## amorphous In-Ga-Zn-O (In:Ga:Zn = 3:1:2), In atom (bonded to 5 O; 3.20 Å from the defect) at interstitial H (charge -1; as a hydroxyl; nearest metals In at 2.4 Å, In at 2.5 Å, Ga at 2.6 Å, Zn at 2.7 Å and Zn at 2.8 Å)
r²SCAN results
remark: such values missed their lab check, which had only other elements; a learned potential made the glass; metals trap two of the electrons, and in HSE06 such forms are almost never as stable as charge +1
C_Q (e²qQ/h) of ¹¹⁵In: -175 MHz
asymmetry parameter η of the electric field gradient tensor: 0.81

## amorphous In-Ga-Zn-O (In:Ga:Zn = 2:1:2), In atom (bonded to 6 O at 2.17 to 2.38 Å), pristine, quenched model 1
HSE06 on r2SCAN geometries results
remark: such values missed their lab check, which had only other elements; a learned potential made the glass
C_Q (e²qQ/h) of ¹¹⁵In: 189 MHz

## InGaZnO₄ (amorphous, low density, 4.75 g/cm³), In atom (bonded to 5 O at 2.11 to 2.29 Å), pristine, quenched model 1
LAK on r2SCAN geometries results
remark: such values missed their lab check, which had only other elements; a learned potential made the glass; the sign means little, as η is near 1
C_Q (e²qQ/h) of ¹¹⁵In: -288 MHz

## amorphous In-Ga-Zn-O (In:Ga:Zn = 2:1:1), In atom (bonded to 5 O; 3.30 Å from the defect) at interstitial H (charge +1; as a hydroxyl; nearest metals Zn at 2.5 Å, In at 2.7 Å, In at 2.8 Å, In at 3.2 Å and In at 3.2 Å)
r²SCAN results
remark: such values missed their lab check, which had only other elements; a learned potential made the glass
C_Q (e²qQ/h) of ¹¹⁵In: 212 MHz
asymmetry parameter η of the electric field gradient tensor: 0.65

## amorphous In-Ga-Zn-O (In:Ga:Zn = 1:1:4), In atom (with a share of the trapped electrons; neighbours O at 2.07, 2.09 and 2.27 Å; nearest metal Zn at 2.45 Å; 4.27 Å from the defect) at interstitial H (charge -1; as a hydroxyl; nearest metals Ga at 2.5 Å, Zn at 2.6 Å, Zn at 2.6 Å, In at 2.6 Å and Zn at 2.7 Å)
HSE06 on r2SCAN geometries results
remark: such values missed their lab check, which had only other elements; a learned potential made the glass; it may ionize in a larger cell; metals trap two of the electrons, and in HSE06 such forms are almost never as stable as charge +1
C_Q (e²qQ/h) of ¹¹⁵In: -500 MHz
asymmetry parameter η of the electric field gradient tensor: 0.66

## amorphous In-Ga-Zn-O (In:Ga:Zn = 2:2:1), In atom (bonded to 6 O; 3.20 Å from the defect) at interstitial H (charge +1; as a hydroxyl; nearest metals In at 2.6 Å, Ga at 2.6 Å, In at 2.7 Å, Ga at 2.7 Å and Ga at 3.0 Å)
r²SCAN results
remark: such values missed their lab check, which had only other elements; a learned potential made the glass
C_Q (e²qQ/h) of ¹¹⁵In: 115 MHz
asymmetry parameter η of the electric field gradient tensor: 0.72

## amorphous In-Ga-Zn-O (In:Ga:Zn = 5:1:3), In atom (bonded to 5 O; to 6 O without the defect; 2.56 Å from the defect) at an O vacancy holding two H (charge +2; as one H on metal and a hydroxyl; the missing O was bonded to 3 In and 1 Zn; nearest metals In at 2.1 Å, In at 2.1 Å, In at 2.6 Å, Zn at 2.7 Å and In at 3.6 Å)
HSE06 on r2SCAN geometries results
remark: such values missed their lab check, which had only other elements; a learned potential made the glass; includes a lasting rearrangement of the glass; the sign means little, as η is near 1
C_Q (e²qQ/h) of ¹¹⁵In: -167 MHz

## amorphous indium-zinc oxide (5:1 In:Zn), In atom (bonded to 6 O at 2.12 to 2.48 Å), pristine, quenched model 1
HSE06 on r2SCAN geometries results
remark: such values missed their lab check, which had only other elements; a learned potential made the glass
C_Q (e²qQ/h) of ¹¹⁵In: 238 MHz

## amorphous In-Ga oxide (In:Ga = 1:2), In atom (bonded to 6 O; to 5 O without the defect; 3.75 Å from the defect) at interstitial H (charge -1; as H on metal; nearest metals In at 1.8 Å, Ga at 1.9 Å, Ga at 3.2 Å, In at 3.3 Å and Ga at 3.7 Å)
r²SCAN results
remark: such values missed their lab check, which had only other elements; a learned potential made the glass; usually not the lowest form at this charge
C_Q (e²qQ/h) of ¹¹⁵In: 330 MHz
asymmetry parameter η of the electric field gradient tensor: 0.89

## amorphous indium-zinc oxide (2:1 In:Zn), In atom (bonded to 5 O and 1 H; to 5 O without the defect; 2.10 Å from the defect) at interstitial H (charge -1; as H on metal; nearest metals Zn at 1.6 Å, In at 2.1 Å, In at 3.1 Å, In at 3.6 Å and Zn at 3.6 Å)
r²SCAN results
remark: such values missed their lab check, which had only other elements; a learned potential made the glass; usually not the lowest form at this charge
C_Q (e²qQ/h) of ¹¹⁵In: -203 MHz
asymmetry parameter η of the electric field gradient tensor: 0.73

## amorphous In-Ga-Zn-O (In:Ga:Zn = 4:2:3), In atom (bonded to 5 O; 3.79 Å from the defect) at an O vacancy (charge 0; the missing O was bonded to 4 In; nearest metals In at 2.2 Å, In at 2.2 Å, In at 2.4 Å, In at 2.4 Å and In at 3.1 Å)
LAK on r2SCAN geometries results
remark: such values missed their lab check, which had only other elements; a learned potential made the glass
C_Q (e²qQ/h) of ¹¹⁵In: -189 MHz

## amorphous In-Ga-Zn-O (In:Ga:Zn = 4:1:1), In atom (bonded to 5 O; to 6 O without the defect; 2.56 Å from the defect) at an O vacancy holding one H (charge -1; as H on metal; the missing O was bonded to 3 In and 1 Ga; nearest metals In at 2.2 Å, In at 2.2 Å, Ga at 2.6 Å, In at 2.9 Å and In at 3.0 Å)
LAK on r2SCAN geometries results
remark: such values missed their lab check, which had only other elements; a learned potential made the glass; metals trap two of the electrons, and in HSE06 such forms are almost never as stable as charge +1; includes a lasting rearrangement of the glass; the sign means little, as η is near 1
C_Q (e²qQ/h) of ¹¹⁵In: -183 MHz